Simulation summary

When the (100) surface of LaNiAs2 in P4/nmm (7.9 Å film) is calculated with r²SCAN, the surface formation energy is 0.87 J m⁻².

We ran HSE03 on the (110) surface of La2AsTe in P4/mmm (6.3 Å film) (remark: doubtful: it includes the strain energy of another functional's geometry) and found that its surface formation energy is 0.49 J m⁻².

We ran PET-OMat-S (machine-learned potential) on the (110) surface of Hf2Zr2VN5 in C2/m (11.9 Å film) and found that its surface formation energy is 2.28 J m⁻².

We ran HSE on the (010) face of monoclinic CuAlSSe in Cc (11.5 Å thin film) and found that its surface formation energy is 0.50 J m⁻².

We ran PET-OMAD-S (machine-learned potential) on the (100) face of tetragonal sodium tetraiodoaluminate in I-4 (7.1 Å thin film) and found that its surface formation energy is 0.01 J m⁻².

We ran HSE12s on the (11-20) face of rhombohedral Ba₃As in R-3m (6.9 Å thin film) (remark: doubtful: it includes the strain energy of another functional's geometry) and found that its surface formation energy is 0.41 J m⁻².

We ran BEEF-vdW on the (110) surface of IrPdCuGa in F-43m (8.4 Å film) (remark: doubtful: it includes the strain energy of another functional's geometry) and found that its surface formation energy is 1.53 J m⁻².

When the (100) face of orthorhombic Mg₂Cd₂HgTe₅ in Imm2 (6.9 Å thin film) is calculated with GGA-PBEsol, the surface formation energy is 0.30 J m⁻².

We ran r²SCAN on the (10-11) surface of Nb6Ni7 in R-3m (4.1 Å film) and found that its surface formation energy is 2.70 J m⁻².

When the (010) surface of La2MnNiO6 in P21/c (8.1 Å film) is calculated with SevenNet-0 (machine-learned potential), the surface formation energy is 1.04 J m⁻².

When the (110) face of triclinic V₂AgO₆ in P-1 (9.9 Å thin film) is calculated with GGA-PBEsol, the surface formation energy is 0.39 J m⁻².

We ran r2SCAN+rVV10 on the (001) face of orthorhombic Ti₂Ni₃ in Cmcm (4.3 Å thin film) (remark: doubtful: it includes the strain energy of another functional's geometry) and found that its surface formation energy is 2.21 J m⁻².

When the (11-20) face of hexagonal Ta₄GaGeC₂ in P-6m2 (7.9 Å thin film) is calculated with r2SCAN+SOC (remark: doubtful: it includes the strain energy of another functional's geometry), the surface formation energy is 2.53 J m⁻².

When the (110) face of cubic Ta₂NbRu in Fm-3m (13.5 Å thin film) is calculated with r2SCAN+SOC, the surface formation energy is 2.69 J m⁻².

We ran GGA-PBEsol on the (010) surface of Ru5Pt2 in Immm (5.7 Å film) and found that its surface formation energy is 3.11 J m⁻².

When the (11-20) face of trigonal Hf₄Sb₂AsP in P-3m1 (3.8 Å thin film) is calculated with GGA-PBEsol, the surface formation energy is 1.23 J m⁻².

When the (100) face of orthorhombic Sn₃Ge₅C₂ in Imm2 (7.7 Å thin film) is calculated with GGA-PBEsol, the surface formation energy is 0.67 J m⁻².

When the (001) face of tetragonal Mo₂IrNiGe₂ in P-4m2 (12.6 Å thin film) is calculated with r2SCAN+rVV10, the surface formation energy is 1.74 J m⁻².

We ran r2SCAN+rVV10 on the (100) face of tetragonal FePt₄Ni₄ in I4/mmm (7.8 Å thin film) and found that its surface formation energy is 2.76 J m⁻².

When the (101) face of tetragonal Pd₃Al in I4/mcm (6.7 Å thin film) is calculated with HSE (remark: doubtful: it includes the strain energy of another functional's geometry), the surface formation energy is 1.42 J m⁻².

We ran r²SCAN on the (010) face of monoclinic Pb₃SnS₄ in P2₁/m (8.3 Å thin film) and found that its surface formation energy is 0.18 J m⁻².

We ran r²SCAN on the (100) face of tetragonal MgY₂S₃ in I4/mmm (7.6 Å thin film) and found that its surface formation energy is 1.10 J m⁻².

We ran GGA-PBEsol on the (11-20) face of rhombohedral SrSn₂As₂ in R-3m (8.4 Å thin film) and found that its surface formation energy is 0.62 J m⁻².

When the (001) face of orthorhombic Ti₅Ru₆As in Immm (12.9 Å thin film) is calculated with r2SCAN+D3(BJ), the surface formation energy is 3.38 J m⁻².